one N atom replacing one O atom in amorphous In-Ga-Zn oxide (In:Ga:Zn atomic ratio 1:4:1), charge -1, as a nitride ion, with N bonded to Ga at 1.80 Å, Ga at 1.84 Å, Zn at 1.87 Å by r2SCAN (remark: a learned potential made the glass) -> highest defect-mode frequency in the harmonic, fixed-host approximation 786 cm-1, Bader charge of that N -1.60 e
one F atom replacing one O atom in amorphous In-Ga-Zn oxide (In:Ga:Zn atomic ratio 3:1:2), charge -1, as a fluoride ion, with two electrons trapped near it, with F bonded to Zn at 2.03 Å, Ga at 2.13 Å, In at 2.21 Å by r2SCAN (remark: a learned potential made the glass; in a larger cell the conduction band may take its electrons; the ion has left its site, so it's more like an interstitial near a neutral vacancy) -> highest defect-mode frequency in the harmonic, fixed-host approximation 393 cm-1, Bader charge of that F -0.80 e
Cl_O in amorphous In-Ga oxide (In:Ga = 1:5), charge +1, as a chloride ion, with Cl bonded to Ga at 2.31 Å, Ga at 2.56 Å, Ga at 2.67 Å by r2SCAN (remark: a learned potential made the glass; a lower form of another sort isn't counted) -> highest defect-mode frequency in the harmonic, fixed-host approximation 319 cm-1, Bader charge of that Cl -0.68 e
interstitial O in amorphous Ga-Zn oxide (Ga:Zn = 1:5), charge -2, as an oxide ion, with O bonded to Ga at 1.85 Å, Ga at 1.88 Å, Zn at 1.96 Å by r2SCAN (remark: a learned potential made the glass) -> highest defect-mode frequency in the harmonic, fixed-host approximation 644 cm-1, Bader charge of that O -1.33 e
F_O in a-In2O3, defect charge +1, fluoride anion with In–F bonds of 2.19 Å, 2.30 Å and 2.31 Å by r2SCAN (remark: a learned potential made the glass) -> highest defect-mode frequency in the harmonic, fixed-host approximation 335 cm-1, Bader charge of that F -0.79 e
one F atom replacing one O atom in amorphous In-Ga-Zn oxide (In:Ga:Zn atomic ratio 3:2:1), charge -1, as a fluoride ion, with two electrons trapped near it, with F bonded to Zn at 2.09 Å, Ga at 2.14 Å, In at 2.16 Å by r2SCAN (remark: a learned potential made the glass; in a larger cell the conduction band may take its electrons) -> highest defect-mode frequency in the harmonic, fixed-host approximation 389 cm-1, Bader charge of that F -0.80 e
Cl interstitial in amorphous In-Ga-Zn-O (In:Ga:Zn = 4:1:1), charge -1, as a chloride ion, with Cl bonded to Zn at 2.47 Å, In at 2.49 Å, In at 2.75 Å, In at 2.96 Å by r2SCAN (remark: a learned potential made the glass) -> highest defect-mode frequency in the harmonic, fixed-host approximation 288 cm-1, Bader charge of that Cl -0.67 e
one F atom replacing one O atom in amorphous In-Ga-Zn oxide (In:Ga:Zn atomic ratio 2:1:2), fluorine incorporated as fluoride, binding gallium at 2.05 Å and two zinc atoms at 2.07 and 2.13 Å, defect charge +1 by r2SCAN (remark: a learned potential made the glass) -> highest defect-mode frequency in the harmonic, fixed-host approximation 318 cm-1, Bader charge of that F -0.80 e
N_O in amorphous In-Ga oxide (In:Ga = 2:1), charge -1, as a nitride ion, with N bonded to Ga at 1.89 Å, Ga at 1.98 Å, In at 2.08 Å, In at 2.14 Å by r2SCAN (remark: a learned potential made the glass) -> highest defect-mode frequency in the harmonic, fixed-host approximation 708 cm-1, Bader charge of that N -1.58 e
Cl interstitial in amorphous In-Ga-Zn-O (In:Ga:Zn = 2:3:1), charge -1, as a chloride ion, with Cl bonded to In at 2.62 Å, Ga at 2.66 Å, In at 2.69 Å, In at 2.72 Å by r2SCAN (remark: a learned potential made the glass) -> highest defect-mode frequency in the harmonic, fixed-host approximation 252 cm-1, Bader charge of that Cl -0.68 e
Cl_O in a-Ga2O3, charge +1, as a chloride ion, with Cl bonded to Ga at 2.17 Å, Ga at 2.27 Å, Ga at 2.42 Å by r2SCAN (remark: a learned potential made the glass) -> highest defect-mode frequency in the harmonic, fixed-host approximation 398 cm-1, Bader charge of that Cl -0.61 e
one F atom replacing one O atom in amorphous In-Ga-Zn oxide (In:Ga:Zn atomic ratio 2:2:1), charge -1, as a fluoride ion, with two electrons trapped near it, with F bonded to In at 2.17 Å, In at 2.25 Å, In at 2.52 Å by r2SCAN (remark: a learned potential made the glass; in a larger cell the conduction band may take its electrons) -> highest defect-mode frequency in the harmonic, fixed-host approximation 323 cm-1, Bader charge of that F -0.80 e
one F atom replacing one O atom in amorphous In-Ga-Zn oxide (In:Ga:Zn atomic ratio 10:1:1), fluorine incorporated as fluoride, binding zinc at 2.18 Å and two indium atoms at 2.20 and 2.33 Å, defect charge +1 by r2SCAN (remark: a learned potential made the glass) -> highest defect-mode frequency in the harmonic, fixed-host approximation 323 cm-1, Bader charge of that F -0.80 e
one Cl atom replacing one O atom in amorphous In-Ga-Zn oxide (In:Ga:Zn atomic ratio 1:2:1), charge -1, as a chloride ion, with two electrons trapped near it, with Cl bonded to Zn at 2.35 Å, Zn at 2.41 Å, Zn at 2.52 Å by r2SCAN (remark: a learned potential made the glass; in a larger cell the conduction band may take its electrons) -> highest defect-mode frequency in the harmonic, fixed-host approximation 254 cm-1, Bader charge of that Cl -0.66 e
one added water molecule (whole or as two hydroxyls) in amorphous In-Ga-Zn oxide (In:Ga:Zn = 1:1:2), charge 0, as two hydroxyls, with O bonded to Zn at 1.92 Å, Zn at 2.08 Å, In at 2.35 Å, and O bonded to Ga at 1.83 Å, Zn at 1.97 Å by r2SCAN (remark: a learned potential made the glass) -> highest defect-mode frequency in the harmonic, fixed-host approximation 3146 cm-1, mean Bader charge on those oxygen atoms -1.29 e
Cl_O in amorphous In-Ga oxide (In:Ga = 1:2), charge +1, as a chloride ion, with Cl bonded to Ga at 2.45 Å, In at 2.60 Å, Ga at 2.63 Å by r2SCAN (remark: a learned potential made the glass) -> highest defect-mode frequency in the harmonic, fixed-host approximation 272 cm-1, Bader charge of that Cl -0.67 e
Cl interstitial in amorphous In-Ga-Zn-O (In:Ga:Zn = 1:1:4), charge -1, as a chloride ion, with Cl bonded to Zn at 2.49 Å, Zn at 2.59 Å, Zn at 2.60 Å by r2SCAN (remark: a learned potential made the glass) -> highest defect-mode frequency in the harmonic, fixed-host approximation 231 cm-1, Bader charge of that Cl -0.70 e
one N atom replacing one O atom in amorphous In-Ga-Zn oxide (In:Ga:Zn atomic ratio 1:3:2), charge -1, as a nitride ion, with N bonded to Ga at 1.85 Å, In at 2.04 Å, Zn at 2.07 Å, In at 2.09 Å by r2SCAN (remark: a learned potential made the glass) -> highest defect-mode frequency in the harmonic, fixed-host approximation 775 cm-1, Bader charge of that N -1.56 e
O interstitial in amorphous In-Zn-O (In:Zn = 1:1), charge -2, as an oxide ion, with O bonded to Zn at 1.89 Å, Zn at 1.93 Å, In at 2.03 Å by r2SCAN (remark: a learned potential made the glass; in a larger cell the conduction band may take its electrons) -> highest defect-mode frequency in the harmonic, fixed-host approximation 654 cm-1, Bader charge of that O -1.30 e
F on O's site in amorphous InGaZnO4 of low density (4.75 g/cm³), charge -1, as a fluoride ion, with two electrons trapped near it, with F bonded to Zn at 2.05 Å, Zn at 2.07 Å, In at 2.22 Å by r2SCAN (remark: a learned potential made the glass; in a larger cell the conduction band may take its electrons) -> highest defect-mode frequency in the harmonic, fixed-host approximation 338 cm-1, Bader charge of that F -0.80 e
O interstitial in amorphous In-Ga-O (In:Ga = 3:1), charge -2, as an oxide ion, with O bonded to In at 2.04 Å, In at 2.07 Å, In at 2.15 Å by r2SCAN (remark: a learned potential made the glass) -> highest defect-mode frequency in the harmonic, fixed-host approximation 597 cm-1, Bader charge of that O -1.29 e
F interstitial in amorphous In-Ga-Zn-O (In:Ga:Zn = 1:3:6), -1 charge state, F as fluoride coordinated to Ga (1.99 Å) and Zn (2.00 Å) by r2SCAN (remark: a learned potential made the glass) -> highest defect-mode frequency in the harmonic, fixed-host approximation 396 cm-1, Bader charge of that F -0.80 e
F_O in amorphous In-Zn oxide (In:Zn = 1:3), charge +1, as a fluoride ion, with F bonded to Zn at 1.99 Å, Zn at 2.14 Å, In at 2.22 Å by r2SCAN (remark: a learned potential made the glass) -> highest defect-mode frequency in the harmonic, fixed-host approximation 360 cm-1, Bader charge of that F -0.80 e
one Cl atom replacing one O atom in amorphous In-Ga-Zn oxide (In:Ga:Zn atomic ratio 4:2:3), charge -1, as a chloride ion, with two electrons trapped near it, with Cl bonded to In at 2.71 Å, In at 2.75 Å, In at 2.84 Å, In at 2.86 Å, In at 2.91 Å by r2SCAN (remark: a learned potential made the glass; in a larger cell the conduction band may take its electrons) -> highest defect-mode frequency in the harmonic, fixed-host approximation 223 cm-1, Bader charge of that Cl -0.71 e
N_O in amorphous In-Zn oxide (In:Zn = 5:1), charge -1, as a nitride ion, with N bonded to Zn at 1.88 Å, Zn at 1.91 Å, In at 2.08 Å, In at 2.25 Å by r2SCAN (remark: a learned potential made the glass; in a larger cell the conduction band may take its electrons) -> highest defect-mode frequency in the harmonic, fixed-host approximation 664 cm-1, Bader charge of that N -1.50 e
F interstitial in amorphous Ga-Zn-O (Ga:Zn = 1:1), total charge -1, fluoride configuration, F bonded 1.87 Å from one Zn and 2.02 Å from another by r2SCAN (remark: a learned potential made the glass) -> highest defect-mode frequency in the harmonic, fixed-host approximation 482 cm-1, Bader charge of that F -0.78 e
O interstitial in amorphous In-Ga-Zn-O (In:Ga:Zn = 5:1:6), charge -2, as an oxide ion, with O bonded to Zn at 1.93 Å, In at 2.09 Å, In at 2.18 Å by r2SCAN (remark: a learned potential made the glass) -> highest defect-mode frequency in the harmonic, fixed-host approximation 512 cm-1, Bader charge of that O -1.28 e
one F atom replacing one O atom in amorphous In-Ga-Zn oxide (In:Ga:Zn atomic ratio 3:1:1), charge -1, as a fluoride ion, with two electrons trapped near it, with F bonded to Ga at 1.86 Å, In at 2.13 Å by r2SCAN (remark: a learned potential made the glass) -> highest defect-mode frequency in the harmonic, fixed-host approximation 493 cm-1, Bader charge of that F -0.78 e
F_O in amorphous Ga-Zn oxide (Ga:Zn = 5:1), charge -1, as a fluoride ion, with two electrons trapped near it, with F bonded to Ga at 1.88 Å, Ga at 2.24 Å by r2SCAN (remark: a learned potential made the glass) -> highest defect-mode frequency in the harmonic, fixed-host approximation 426 cm-1, Bader charge of that F -0.81 e